CuZn(110) on Y2Si2O7(110) (thortveitite structure) was studied in r2SCAN+rVV10 with HSE06 band edges, where its Schottky barrier height for electrons equals 2.55 eV.
the scandium antimonide (100) (Fm-3m)/manganese sulfide (100) (Fm-3m) contact was studied in r2SCAN+rVV10 with HSE06 band edges (remark: this method failed a lab check: a barrier's change between two metals on one substrate), where its Schottky barrier height for electrons equals 1.54 eV and its Schottky barrier height for holes equals 1.28 eV.
SiGe (100) contacted by TaPd2 was studied in r2SCAN with HSE06 band edges (remark: this method failed its lab check), where its Schottky barrier height for electrons equals 0.73 eV and its Schottky barrier height for holes equals 0.30 eV.
Within r2SCAN with HSE06 band edges, germanium (110) contacted by tungsten disilicide is found to have a Schottky barrier height for electrons of 0.57 eV and a Schottky barrier height for holes of 0.09 eV.
Within r2SCAN+rVV10 with HSE06 band edges, RbPrSe2 (10-14) (R-3m) grown on ScNiBi (110) (F-43m) (remark: 4f levels left out) is found to have a band offset VBM(film) − VBM(substrate) of -1.80 eV and a band offset CBM(film) − CBM(substrate) of 0.51 eV.
Within r2SCAN with HSE06 band edges, SiGe (100) contacted by V3Pd (remark: this method failed its lab check) is found to have a Schottky barrier height for electrons of 0.58 eV and a Schottky barrier height for holes of 0.45 eV.
Within r2SCAN+rVV10, a Pt2B (10-10) (P6_3/mmc)/calcium pyrovanadate (001) (P-1) stack (remark: this method failed a lab check: work of separation) is found to have a work of separation of 1.43 J/m2.
the LaRu2 (111) (Fd-3m)/beryllium oxide (0001)A (P6_3mc) contact was studied in r2SCAN+rVV10 with HSE06 band edges (remark: this method failed a lab check: a barrier's change between two metals on one substrate), where its Schottky barrier height for electrons equals 4.83 eV and its Schottky barrier height for holes equals 4.76 eV.
Within DFT (r2SCAN), Pt substituting for Ni at the NiAl(001)/GaAs(001) interface (at a coverage of 1.56 × 10¹⁴ atoms cm⁻²) (remark: an idealized interface; this method failed its lab check on Si and Ge) is found to have a solute energy relative to the main interface site (substituted for Ni, second atomic layer on the NiAl side) of 0.00 eV and a substitutional impurity energy on the nickel site in the bulk region of NiAl, referenced to the principal interface site of 0.13 eV.
Pm-3m Ni3Si(110) on F-43m AlAs(110) was studied in r2SCAN+rVV10 with HSE06 band edges (remark: this method failed a lab check: a barrier's change between two metals on one substrate), where its Schottky barrier height for electrons equals 1.07 eV and its Schottky barrier height for holes equals 0.91 eV.
a Hf3Al gate electrode on amorphous alumina was studied in DFT (r2SCAN) (remark: a learned potential made the glass), where its vacuum WF of the gate electrode with the dielectric removed equals 3.608 eV and its unrelaxed work of separation equals 3.041 J/m2.
a pentavanadium trisilicide (101) (I4/mcm)/barium aluminate (0001) (P6_322) stack was studied in r2SCAN+rVV10 (remark: this method failed a lab check: work of separation), where its work of separation equals 2.07 J/m2.
P42/mnm SnO2(110) on Cmc21 Ag2GeS3(100) was studied in r2SCAN+rVV10 with HSE06 band edges, where its band offset VBM(film) − VBM(substrate) equals -2.49 eV and its band offset CBM(film) − CBM(substrate) equals -1.26 eV.
a crystalline niobium nitride gate electrode on amorphous hafnium oxide was studied in DFT (r2SCAN) (remark: a learned potential made the glass), where its vacuum WF of the gate electrode with the dielectric removed equals 2.911 eV and its unrelaxed work of separation equals 2.153 J/m2.
Within DFT (r2SCAN), largely disordered Al3Os on amorphous Al2O3 (remark: a learned potential made the glass; this method failed its lab check) is found to have an effective work function of 3.883 eV.
Within DFT (r2SCAN), RuB2 on AlGaSb2(001) is found to have an areal energy density of the interface of 1.06 J/m2.
SiO2(amorphous)/HfO2(largely crystalline) with a layer of 75% In–25% Sr mixed oxide was studied in DFT (r2SCAN) (remark: a learned potential made the glass), where its ΔV_th equals -0.549 V, its added thickness equals 2.404 Å and its E_form per cation w.r.t. crystalline oxide equals -0.026 eV.
Within r2SCAN+rVV10, R-3c Ti2O3(0001) on Fm-3m SrO(100) is found to have a shortest interatomic distance across the interface of 1.82 Å and an interface dipole potential of 1.93 eV.
Within r2SCAN with HSE06 band edges, VPt3 on β-Ga2O3(100) (remark: this method failed its lab check) is found to have a Schottky barrier height for electrons of 0.83 eV and a Schottky barrier height for holes of 3.36 eV.
Within r2SCAN with HSE06 band edges, diamond (110) contacted by hafnium dihydride (remark: this method failed its lab check) is found to have a Schottky barrier height for electrons of 4.39 eV and a Schottky barrier height for holes of 0.91 eV.
Within DFT (r2SCAN), a cadmium gate electrode on amorphous zirconia (remark: a learned potential made the glass; this method failed a lab check: effective work function on HfO₂) is found to have an effective work function of 3.794 eV.
a crystalline Zr3VN4 gate electrode on amorphous zirconia, with 7 O/nm² at the interface was studied in r2SCAN with HSE06 band edges (remark: a learned potential made the glass; doubtful), where its Schottky barrier height for holes equals 3.652 eV.
amorphous Si2Ta2O9 on GaAs was studied in DFT (r2SCAN) (remark: a learned potential made the glass; this method failed its lab check), where its density of the insulating layer equals 4.570 g/cm³ and its ε_inf (insulator) equals 2.940.
Within r2SCAN with HSE06 band edges, 4H-SiC (000-1) contacted by Rh3Se8 (remark: this method failed its lab check) is found to have a Schottky barrier height for electrons of 1.81 eV and a Schottky barrier height for holes of 1.33 eV.